Calculated properties

LiPbCeBr6 in P-31c was studied in r2SCAN+U shifted to the HSE06 gap, where its direct absorption onset at α = 1 μm⁻¹ equals 5.49 eV, its theoretical absorption threshold measured from the band-gap energy equals 1.27 eV, its direct absorption onset at α = 10 μm⁻¹ equals 6.20 eV, its direct optical absorption coefficient α at λ = 589 nm equals 0.00 per μm and its ideal solar cell efficiency for a 0.5 μm thick absorber with direct absorption only equals 0.0 %.

189Os Mössbauer spectroscopy of Rb2K2OsO4 in C2/m was studied in r²SCAN, where its Os isomer shift relative to a ¹⁸⁹Ir source equals -1.99 mm/s.

Within r²SCAN, Sc4GeBiSe2 in P2/m is found to have an elastic stiffness constant C11 of 136 GPa, an elastic stiffness constant C12 of 41.4 GPa, an elastic stiffness constant C13 of 48.6 GPa, an elastic stiffness constant C22 of 136 GPa, an elastic stiffness constant C23 of 52.1 GPa and an elastic stiffness constant C33 of 128 GPa.

Ti2Fe2RhIrAl2 in P-4m2 was studied in r²SCAN, where its Bader partial charge averaged over Ti sites equals 1.48 e, its Bader partial charge averaged over Fe sites equals -0.81 e, its Bader partial charge averaged over Rh sites equals -2.34 e, its Bader partial charge averaged over Ir sites equals -2.89 e and its Bader partial charge averaged over Al sites equals 1.94 e.

Within r²SCAN, Y2ScSnC in P4/mmm is found to have a Sc–C nearest-neighbor distance of 2.28 angstrom, an Y–C nearest-neighbor distance of 2.44 angstrom and an Y–Sn nearest-neighbor distance of 3.34 angstrom.

Within r2SCAN+rVV10, YMnBr in P-3m1 is found to have an E_form of -1.00 eV atom⁻¹.

Li2WO3(TeO3) in P21/c was studied in r²SCAN, where its n-type DOS effective mass equals 7.2 m₀, its effective density of states at the conduction band edge at room temperature equals 4.9e+20 cm^-3, its splitting between the lowest and second-lowest conduction bands equals 0.00 eV, its mh* equals 1.9 m₀, its valence-band density-of-states effective mass equals 2.0 m₀ and its valence-band effective DOS at room temperature equals 6.9e+19 cm^-3.

Within r²SCAN, Zr4AuC2P in P-6m2 is found to have a plasma frequency ωp of 2.91 eV, a Fermi velocity vF (rms) of 3.69 ×10⁵ m/s, an electrical resistivity times electron MFP of 23.7 ×10⁻¹⁶ Ω m², a smallest principal plasma frequency of 1.71 eV, a maximum plasma energy ħω_p of 3.36 eV and a ρλ product along the best axis of 17.1 ×10⁻¹⁶ Ω m².

Within r²SCAN, YbFe4Ge2 in P4_2/mnm is found to have a theoretical bandgap of 0.00 eV.

Pu2AsON in P3m1 was studied in r²SCAN, where its E_form equals -2.05 eV atom⁻¹.

Ti3Zn in Pm-3m was studied in r²SCAN, where its real part of the dielectric constant at a wavelength of 633 nm equals -5.2 and its ε″(633 nm) equals 21.

Within HSE06, FeGeS in P2_1/c is found to have a theoretical bandgap of 1.45 eV.

Pt4AuSe8 in F-43m was studied in r²SCAN, where its average Bader volume per Pt atom equals 18.2 Å3, its average Bader volume per Au atom equals 28.0 Å3 and its average Bader volume per Se atom equals 24.9 Å3.

Within r2SCAN+rVV10, Gd3GaCl3 in Pm-3m is found to have a Gd–Cl nearest-neighbor distance of 2.83 angstrom and a Gd–Ga nearest-neighbor distance of 2.83 angstrom.

Within r²SCAN, Li2ZnGeO4 in Pmn2_1 is found to have a Bader partial charge averaged over Li sites of 0.89 e, a Bader partial charge averaged over Zn sites of 1.30 e, a Bader partial charge averaged over Ge sites of 2.42 e and a Bader partial charge averaged over O sites of -1.38 e.

La2MgNi2 in P4/mbm was studied in r²SCAN, where its mean atomic volume equals 22.6 A^3/atom.

Within r2SCAN+rVV10 shifted to the HSE06 gap, MnZrTe3 in P2_1/m is found to have a refractive index at 589 nm for light polarized at 42° to a of 3.89, a refractive index for 589 nm light polarised parallel to the b-axis of 4.33 and a refractive index n for 589 nm light polarised at 36° to the c axis of 4.49.

LiSrTiF6 in Cc was studied in r2SCAN+U, where its valence-band separation Ev1 − Ev2 within the VBM spin channel equals 0.00 eV.

Rb2NaIn3Br6 in C2/m was studied in r2SCAN+rVV10, where its electron occupation of the 4p subshell per rubidium atom equals 6.0, its band center ε_4p − E_VBM of occupied Rb states equals -10.16 eV, its electron occupation of the 5s subshell per indium atom equals 1.9, its band center ε_5s − E_VBM of occupied In states equals -2.30 eV, its electron occupation of the 5p subshell per indium atom equals 0.8 and its electron occupation of the 4p subshell per bromine atom equals 5.6.

MgBeH4 in I4_1/amd was studied in r²SCAN, where its mh* (ab plane) equals 1.1 m₀ and its mh* along c equals 0.64 m₀.

Mo2Ru5AlB2 in P4/mbm was studied in r²SCAN, where its mean atomic volume equals 12.3 A^3/atom.

Within r²SCAN, PtAl6Ge2 in P-62m is found to have a shear modulus μ of 31.5 GPa, an E-modulus of 85.1 GPa, a Poisson's ratio (μ) of 0.35, a D_calc of 5.53 g/cm³, a hydrostatic bulk modulus of 92.7 GPa and a universal anisotropy index A^U of 0.43.

Within r²SCAN, La3Ir3O11 in Pn-3 is found to have a reflectance trough wavelength of 680 nm and a dip reflectivity R_dip of 10 %.

Li2DyTmSe4 in P2/m was studied in r²SCAN, where its me* (5° from a*) equals 0.58 m₀ and its electron mass transverse to that direction equals 0.43 m₀.